DFT results

Sr$_2$RhAuC (strontium rhodium gold carbide) (P4/mmm, no. 123) by r2SCAN -> real part of the relative permittivity at 633 nm -1.3, imaginary part of the dielectric function at 633 nm 14
intermetallic MgPdCu$_2$ (P4/mmm, no. 123) by r2SCAN -> real part of the relative permittivity at 633 nm -14, imaginary part of the dielectric function at 633 nm 13
GaMn$_4$SiC$_2$ (P-6m2, no. 187) by r2SCAN -> real part of the relative permittivity at 633 nm 8.8, imaginary part of the dielectric function at 633 nm 30
intermetallic MnAl$_2$ (Cmcm, no. 63) by r2SCAN -> real part of the relative permittivity at 633 nm -1.9, imaginary part of the dielectric function at 633 nm 27
intermetallic ScMgPt$_2$ (Fm-3m, no. 225) by r2SCAN -> real part of the relative permittivity at 633 nm -11, imaginary part of the dielectric function at 633 nm 4.7
intermetallic Rh$_2$PdSn$_2$ (P4/mbm, no. 127) by r2SCAN -> real part of the relative permittivity at 633 nm 0.29, imaginary part of the dielectric function at 633 nm 13
intermetallic Y$_3$RuIr$_2$ (P-3m1, no. 164) by r2SCAN -> real part of the relative permittivity at 633 nm -6.4, imaginary part of the dielectric function at 633 nm 9.3
Ta$_2$Mo$_2$C$_3$ (tantalum molybdenum carbide) (C2/m, no. 12) by r2SCAN -> real part of the relative permittivity at 633 nm 3.3, imaginary part of the dielectric function at 633 nm 25
TaMnRuSi (F-43m) by r2SCAN -> real part of the relative permittivity at 633 nm 37, imaginary part of the dielectric function at 633 nm 15
intermetallic Ba$_5$Ga$_2$Al$_3$Sn (P-6m2, no. 187) by r2SCAN -> real part of the relative permittivity at 633 nm 2.6, imaginary part of the dielectric function at 633 nm 19
Sr4AlSi3 (Pmm2) by r2SCAN -> real part of the relative permittivity at 633 nm 9.0, imaginary part of the dielectric function at 633 nm 9.9
SrRh6SbAs3 (P-6m2) by r2SCAN -> real part of the relative permittivity at 633 nm 5.9, imaginary part of the dielectric function at 633 nm 22
Ag$_2$PSe$_4$ (Cmcm, no. 63) by r2SCAN -> real part of the relative permittivity at 633 nm 6.7, imaginary part of the dielectric function at 633 nm 0.99
ordered LaGa$_{2.5}$Al$_{1.5}$ (Ibam, no. 72) by r2SCAN -> real part of the relative permittivity at 633 nm -5.9, imaginary part of the dielectric function at 633 nm 28
Ca$_2$PdGe$_3$ (calcium palladium germanide) (Fmmm, no. 69) by r2SCAN -> real part of the relative permittivity at 633 nm 9.8, imaginary part of the dielectric function at 633 nm 14
intermetallic Zr$_2$Pt$_3$Zn (P4mm, no. 99) by r2SCAN -> real part of the relative permittivity at 633 nm 14, imaginary part of the dielectric function at 633 nm 15
intermetallic YSc$_5$Zn$_4$ (P4/mmm, no. 123) by r2SCAN -> real part of the relative permittivity at 633 nm -0.54, imaginary part of the dielectric function at 633 nm 15
intermetallic Ba$_3$Pd$_8$Ag (R3m, no. 160) by r2SCAN -> real part of the relative permittivity at 633 nm 4.9, imaginary part of the dielectric function at 633 nm 17
ScMgRh5P2 (P4/mmm) by r2SCAN -> real part of the relative permittivity at 633 nm -9.7, imaginary part of the dielectric function at 633 nm 25
NdPdScTe$_3$ (neodymium palladium scandium telluride) (P2$_1$/m, no. 11) by r2SCAN+rVV10 -> real part of the relative permittivity at 633 nm 15, imaginary part of the dielectric function at 633 nm 15
Pt$_3$As$_2$ (platinum arsenide) (Ibam, no. 72) by r2SCAN -> real part of the relative permittivity at 633 nm -4.5, imaginary part of the dielectric function at 633 nm 21
intermetallic Ca$_2$Zn$_7$Al (P-4m2, no. 115) by r2SCAN -> real part of the relative permittivity at 633 nm -13, imaginary part of the dielectric function at 633 nm 15
BaZn2AlSi (I4mm) by r2SCAN -> real part of the relative permittivity at 633 nm 8.5, imaginary part of the dielectric function at 633 nm 18
intermetallic Zr$_6$RhZn$_5$ (Immm, no. 71) by r2SCAN -> real part of the relative permittivity at 633 nm 1.9, imaginary part of the dielectric function at 633 nm 24
BaGa3Ge (I4mm) by r2SCAN -> real part of the relative permittivity at 633 nm 4.9, imaginary part of the dielectric function at 633 nm 28
intermetallic Y$_6$GaAl$_2$ (Immm, no. 71) by r2SCAN -> real part of the relative permittivity at 633 nm -2.9, imaginary part of the dielectric function at 633 nm 17
ScRhPdSb (F-43m) by r2SCAN -> real part of the relative permittivity at 633 nm 2.0, imaginary part of the dielectric function at 633 nm 12
Sc$_2$Ru$_5$B$_4$ (scandium ruthenium boride) (Pbam, no. 55) by r2SCAN -> real part of the relative permittivity at 633 nm 21, imaginary part of the dielectric function at 633 nm 18
intermetallic Sc$_2$NiIr (Fm-3m, no. 225) by r2SCAN -> real part of the relative permittivity at 633 nm -3.6, imaginary part of the dielectric function at 633 nm 8.6
intermetallic Cr$_2$CoRh (Pmmm, no. 47) by r2SCAN -> real part of the relative permittivity at 633 nm 6.3, imaginary part of the dielectric function at 633 nm 22
intermetallic LaYMgZn (P4mm, no. 99) by r2SCAN -> real part of the relative permittivity at 633 nm -6.6, imaginary part of the dielectric function at 633 nm 20
Ta5W3 (Cmmm) by r2SCAN -> real part of the relative permittivity at 633 nm -1.5, imaginary part of the dielectric function at 633 nm 14